Calculated properties

1. ScHfGe₄ (113) surface (No. 38): r2SCAN meta-GGA γ_surf 1.25 J/m2